Formula  Symmetry  Method  Result
ordered CdSe0.5Te0.5  R3m  DFT (PBEsol)  elastic tensor component C33 73.89 GPa; elastic tensor component C44 12.47 GPa; VRH Poisson's ratio 0.357; polycrystalline longitudinal elastic wave velocity vl 3.374 km/s; transverse acoustic velocity vT in polycrystalline form 1.591 km/s; elastic-constant Debye temperature TD 169.4 K
ZrSSe  P3m1  r²SCAN+rVV10  elastic tensor component C33 36.69 GPa; elastic tensor component C44 10.21 GPa; VRH Poisson's ratio 0.222
SrZrN2  R-3m  rev-vdW-DF2  elastic tensor component C33 331.6 GPa; elastic tensor component C44 103.2 GPa; VRH Poisson's ratio 0.205; polycrystalline longitudinal elastic wave velocity vl 7.217 km/s; transverse acoustic velocity vT in polycrystalline form 4.394 km/s; elastic-constant Debye temperature TD 589.6 K
sodium palladium carbide (Na2PdC2)  P-3m1  DFT (PBEsol)  elastic tensor component C33 379.7 GPa; elastic tensor component C44 9.26 GPa; VRH Poisson's ratio 0.306; polycrystalline longitudinal elastic wave velocity vl 4.876 km/s; transverse acoustic velocity vT in polycrystalline form 2.577 km/s; elastic-constant Debye temperature TD 327.8 K